Calculated properties

Ru(0001) carrying one adatom, reaction Ru* + Hhfac(g) → Ru(hfac)* + 0.5 H2(g) at the added Ru atom (originally bonded to 3 Ru), 1.57 nm² cell | RPBE//r2SCAN+rVV10 (remark: not checked against measurements; its electronic state is in doubt) | energy of reaction for ligand uptake: 0.56 eV
Ge–H bond cleavage by F⁻ in the germanium cluster model Ge(GeH3)2F–H in aqueous solution, 3 further explicit waters, etchant at 1 mol/L, associative path | LC-ωPBE-D3(BJ)/SMD//B3LYP-D4 (remark: this method missed its lab check) | Gibbs free energy of the reactant complex relative to the separated reactants at 25 °C: 34.7 kJ/mol | G(adduct intermediate) − G(separated reactants) at 25 °C: 27.9 kJ/mol | Gibbs energy change from the separated reactants to transition state 2 (Ge–H bond scission accompanied by hydrogen transfer) at 25 °C: 167.6 kJ/mol
amorphous multicomponent oxide with In, Ga and Zn cations in a mole ratio of 1:2:1, In atom (neighbours O at 2.12, 2.18, 2.20, 2.20, 2.21 and 2.30 Å; nearest metal Zn at 3.11 Å; 6.17 Å from the defect) at an O vacancy holding one H (charge 0; as H on metal; the missing O was bonded to 1 In and 2 Ga; nearest metals Ga at 1.9 Å, In at 2.1 Å, Ga at 2.6 Å, Zn at 2.7 Å and In at 3.3 Å) | HSE06 on r2SCAN geometries (remark: a learned potential made the glass; this form is never the stable one in HSE06) | s-orbital spin population in the atom's PAW sphere: 0.002 electrons | p component of the local spin magnetization in the PAW sphere: 0.001 electrons | d contribution to the atomic spin moment inside the PAW sphere: 0.001 electrons
monoclinic HfO2 in P2_1/c, no. 14, substitutional C on the O site, on the O site with 3 Hf neighbours at a mean 2.08 Å, net spin 1 μB at charge +5 and 0 μB at charge +4 | r²SCAN (remark: it has rearranged away from the named sites; one charge is never the lowest (negative U); such values missed their lab check) | E(q = +4, Req of q = +5) − E(q = +4, Req of q = +4): 2.90 eV
gas-phase dissociation Ru(CO)(CNMe) → Ru(CO) + CNMe, CNMe: methyl isocyanide | ωB97M-V//ωB97X-D3(BJ) (remark: not checked against measurements; unsure, as CCSD(T) disagrees; a ground state's spin is unsure) | bond dissociation energy at 0 K: 1.50 eV
(100)-oriented orthorhombic Hf0.5Zr0.5O2 on amorphous SiO2, Hf atom (bonded to 6 O at 1.93 to 2.31 Å; 2.0 Å from the defect's centre; 1.4 Å into the orthorhombic Hf0.5Zr0.5O2 from the interface) at an O vacancy (charge 0; 1.8 Å into the orthorhombic Hf0.5Zr0.5O2 from the interface) in a stack | PBEsol ΔSCF on HSE06 geometries (remark: atoms' shifts narrowly missed their lab check; one small model of the interface; the alloy is an ordered stand-in; the frozen core made Hf's shifts 21% too large in test molecules) | Hf 4f core-level shift relative to the same atom in the defect-free structure: -0.50 eV | initial-state Hf 4f binding energy shift relative to the same atom in the defect-free structure: -0.05 eV | Hf 4f ΔBE, final-state part (with defect minus without, same atom): -0.45 eV
interstitially incorporated Cu in amorphous Ti37Al27C36, relaxed from the largest voids, mean over sites | r²SCAN (remark: a learned potential made the glass) | magnetic moment of Cu at its equilibrium site: 0.0 μB | nearest-neighbor distance of Cu in the relaxed structure: 2.12 Å
dissociation of VCl⁺ into V and Cl⁺ in the gas phase | ωB97M-V//ωB97X-D3(BJ) (remark: not checked against measurements; a ground state's spin is unsure) | dissociation energy at 0 K: 9.87 eV
clean Ge(001)-2×1, reaction AsH3(g) → AsH2* + H* (dissociative adsorption) at neighbouring atoms of two dimers in one row (bare Ge and bare Ge), 2.56 nm² cell | r2SCAN+rVV10 (remark: not checked against measurements) | ΔE_ads before reaction (negative if bound): -0.82 eV | ΔE_rxn from the separated reactants to the product: -1.54 eV
an isolated pair of neutral Cu and Rb atoms, lowest electronic state found, positive if the Rb end is positive | scalar-relativistic r2SCAN | permanent dipole moment (PDM) at R = 2 Å: 6.44 D | permanent dipole moment (PDM) at R = 2.2 Å: 6.76 D | permanent dipole moment (PDM) at R = 2.4 Å: 7.18 D
the gas-phase dissociative ionization e⁻ + TiCl3(OPh) → TiCl2(OPh) + Cl⁺ + 2 e⁻ | r2SCAN-D4//ωB97X-D3(BJ) (remark: not checked against measurements) | minimum energy thermochemically required for the reaction at 0 K: 17.29 eV
amorphous multicomponent oxide with In, Ga and Zn cations in a mole ratio of 3:2:1, O atom (bonded to 3 In and 1 Zn; 3.76 Å from the defect) at interstitial H (charge -1; as a hydroxyl; nearest metals Ga at 2.3 Å, Zn at 2.5 Å, Ga at 2.6 Å, In at 2.8 Å and In at 2.8 Å) | r²SCAN (remark: not checked against measurements; a learned potential made the glass; metals trap two of the electrons, and in HSE06 such forms are almost never as stable as charge +1; includes a lasting rearrangement of the glass; without the cell's charged background, about 0.2 eV higher per unit of positive charge; with the core hole its sign may differ) | O 1s BE shift (initial state only) vs. mean O BE of the defect-free film: 0.30 eV | ΔEB(O 1s, initial state) with respect to the same site in the defect-free cell: -0.11 eV
Nb in Im-3m, dissolved Si | optB86b-vdW on r2SCAN geometries (remark: the same calculation in r2SCAN missed its lab check) | equilibrium activation energy for diffusion by the interstitial mechanism, relative to its most stable site: 3.04 eV
Si(111), with one CH3 on each top Si atom, etch step (*Si)3Si(CH3) + H2O(g) → (*Si)3Si(OH) + CH4(g) (H2O replacing CH3), 1.15 nm² cell | r2SCAN+rVV10 | ΔZPE of activation from the adsorbed state: -0.07 eV | zero-point vibrational energy correction to the TS energy, with separated reactants as the zero of energy: -0.03 eV | zero-point correction to the adsorption energy before reaction: 0.03 eV | zero-point vibrational energy correction to the overall reaction energy, separated reactants to separated products: 0.00 eV
α-Al2O3 in R-3c, C on Al's site next to interstitial O, charge +1 | r²SCAN | q_Bader(Al) for one atom 2.7 Å from the defect center: 2.51 e | q_Bader(Al) for one atom 2.9 Å from the defect center: 2.50 e | average partial charge from Bader analysis of 2 aluminum atoms 3.0 Å away from the defect center: 2.51 e | q_Bader(Al) for one atom 3.3 Å from the defect center: 2.51 e | q_Bader(O) for one atom 3.3 Å from the defect center: -1.66 e | q_Bader(O) for one atom 3.4 Å from the defect center: -1.67 e
aqueous half-reaction [Cr(OH)2(H2O)4]⁺ + e⁻ ⇌ [Cr(OH)2(H2O)2] + 2 H2O | ωB97M-V/SMD//B3LYP-D4 with 12 explicit outer waters (remark: the method's mean absolute error on like measurements is 0.19 V) | standard reduction potential vs. SHE: -0.82 V